Simulation summary

r2SCAN+D3(BJ)-ATM gives P substituting for Se in Ba3In2O5Se (P4/mmm) (1 in 4) a net spin magnetization integrated over the cell of 1 Bohr magnetons and a maximum local spin moment of 0.738 Bohr magnetons.
HSE06 hybrid DFT predicts that a film with its surfaces parallel to the (101) planes of Ta$_{3}$B$_{2}$ (about 9 Å thick, with vanadium in place of the outermost tantalum) has a work function of 4.02 eV.
r2SCAN+D3(BJ)-ATM gives the (100) surface of Hg3ZnTe4 (I-42m) (6.4 Å film) (remark: doubtful: it includes the strain energy of another functional's geometry) a surface energy σ of 0.48 J m-2.
r2SCAN meta-GGA gives orthorhombic Ba$_{2}$SnGe(010) surface (Amm2, No. 38) (film thickness 10.3 Å) an electronic DOS in a window of about ±0.2 eV centered on the Fermi energy of 0.690 states/eV per atom.
r2SCAN meta-GGA gives Mg substituting for Sn (site 6 of 6) in Si7GeSn6 (Imm2) (1 in 12) a computed E$_{LUMO}$ − E$_{HOMO}$ of 0.000 eV.
HSE06 hybrid DFT predicts that a film with its surfaces parallel to the (10$\bar{1}$0) planes of Ta$_{2}$NbP$_{3}$ (film thickness ca. 10 Å, Miller–Bravais indices {11-20} in the hexagonal parent, Mo substitution at the outermost Ta positions) has an electronic DOS in a window of about ±0.2 eV centered on the Fermi energy of 0.476 states/eV per atom.
HISS predicts that the neutral Pd vacancy (V$_{Pd}$) (14-fold site) in rhombohedral MgTi$_{2}$Pd$_{4}$Zn (R$\bar{3}$m, No. 166) (supercell size: 32 atoms) has an electronic DOS in a window of about ±0.4 eV centered on the Fermi energy of 0.542 states/eV per atom.
r2SCAN meta-GGA predicts that monoclinic H$_{2}$MnP$_{2}$O$_{7}$ (C2/c, No. 15) has a maximum local spin moment of 4.367 Bohr magnetons.